Formula; Symmetry; Case; Functional; Remark; Result
RhAl(001)/PbTiO3(001)/RhAl(001) capacitor (P4mm film, Rh-terminated electrodes) under short-circuit boundary conditions; -; 16 cation planes thick, ending in TiO2 below and PbO above, CsCl-type RhAl strained to fit the film, abrupt single-domain model, polarized away from the top interface, planes counted from the interface that the polarization points away from; r2SCAN+rVV10; "not checked against measurements; the electrode is strained by up to 7.8%"; "average atoms-in-molecules (AIM) charge per cation in cation layer 7 1.43 e; average atoms-in-molecules (AIM) charge per cation in cation layer 8 2.30 e; average atoms-in-molecules (AIM) charge per cation in cation layer 9 1.43 e; average atoms-in-molecules (AIM) charge per cation in cation layer 10 2.30 e; average atoms-in-molecules (AIM) charge per cation in cation layer 11 1.43 e; average atoms-in-molecules (AIM) charge per cation in cation layer 12 2.30 e"
titanium aluminide; P4/mmm; L10 structure, in tension along [001], other stresses relaxed; r2SCAN; past the first instability in r2SCAN; "energy relative to the unstrained structure at 35% tensile strain 612.0 meV atom⁻¹; energy relative to the unstrained structure at 37.5% tensile strain 681.6 meV atom⁻¹; energy relative to the unstrained structure at 40% tensile strain 750.9 meV atom⁻¹; energy relative to the unstrained structure at 42.5% tensile strain 819.5 meV atom⁻¹; energy relative to the unstrained structure at 45% tensile strain 886.7 meV atom⁻¹"
rhodium metal; Fm-3m; unsupported 0.4-nm-thick nanosheet with (110) faces, made, d = 3 ML, current parallel to [001], T = 300 K; PBEsol + non-self-consistent spin-orbit coupling on rescaled r2SCAN geometries; "not checked against measurements; functionals differ widely on its moments; run without spin, though it may be magnetic"; "ballistic electrical conductance per unit transverse length 6.72 G₀/nm; Sharvin conductance per unit cross section GSh/A 1.30 ×10¹⁵ S/m²; per-area ballistic conductance ratio (G/A)/(G/A)_bulk 0.554; conductivity relative to bulk at the same constant relaxation time 0.253"
gas-phase DEA reaction MnS2 + e⁻ → MnS⁻ + S; -; -; CCSD(T)//ωB97X-D3(BJ); "not checked against measurements; a ground state's spin is unsure"; minimum energy thermochemically required for the reaction at 0 K 0.92 eV
the gas-phase reaction GeH2Me2 → GeHMe2 + H; -; -; ωB97M-V//PBE0-D3(BJ); -; "bond strength as the dissociation enthalpy at T = 298 K 354.2 kJ/mol; Gibbs free energy of reaction at 298 K and 1 bar 317 kJ/mol; Gibbs free energy of reaction at 500 K and 1 bar 291 kJ/mol; Gibbs free energy of reaction at 700 K and 1 bar 265 kJ/mol"
dissociation of an isolated MoOCl3 molecule into MoCl3 and O⁻ upon capture of a free electron; -; -; r2SCAN-D4//ωB97X-D3(BJ); not checked against measurements; minimum energy thermochemically required for the reaction at 0 K 4.81 eV
clean CoSi2(111) surface with Si-Co-Si trilayer termination; -; butanethiol adsorbed, surface cell area 1.10 nm², p = 10 Pa; transition-state theory on optB88-vdW//r2SCAN+rVV10; not checked against measurements; base-10 logarithm of the equilibrium fractional coverage of the intact adsorbate at 250 °C, without reactions -3.8
amorphous InGaO_x (In/Ga = 1/1); -; O atom (bonded to 1 In and 2 Ga at 1.82 to 2.09 Å), undefected host, quenched structure no. 4; r2SCAN with semicore states; "such values missed their lab check; a learned potential made the glass"; ¹⁷O C_Q 5.30 MHz
B-substituted wurtzite AlN (16.7% cation-site substitution); -; stress-free, Al40B8N48 SQS supercell, one configuration, monodomain; LDA; not checked against measurements; "elastic stiffness C11 431 GPa; elastic stiffness C12 152 GPa; elastic stiffness C13 124 GPa; elastic stiffness C33 399 GPa; elastic stiffness C44 128 GPa"
pair of neutral Fe and Ni atoms in vacuum; -; lowest electronic state found, relative to the separated-atom limit; scalar-relativistic MP2; not checked against measurements; "pair interaction energy at an interatomic distance of 0.25 Å 7819.0 eV; pair interaction energy at an interatomic distance of 0.3 Å 5050.6 eV; pair interaction energy at an interatomic distance of 0.35 Å 3442.9 eV; pair interaction energy at an interatomic distance of 0.4 Å 2425.6 eV; pair interaction energy at an interatomic distance of 0.45 Å 1662.7 eV; pair interaction energy at an interatomic distance of 0.6 Å 593.2 eV"
ligand exchange [Sn(OH)4(H2O)2] + NO3⁻ + H⁺ → [Sn(NO3)(OH)3(H2O)2] + H2O in water; -; ligand, in any protonation state: nitrate; r2SCAN-D4/SMD//B3LYP-D4 with no outer waters and a literature proton hydration energy; not checked against measurements, and ωB97M-V/SMD's mean absolute error on binding constants is 8.1 log units; base-10 logarithm of the equilibrium constant at 25 °C 1.7
clean monoclinic ZrO2(-111) surface; -; "etch step *Zr + *OH + HF(g) → *Zr-F + H2O(g) (HF turning OH into H2O; once the site has reacted with 1 HF), 1.33 nm² slab cell"; r2SCAN+rVV10; -; ZPE correction to the reaction energy (separated reactants → separated products) -0.01 eV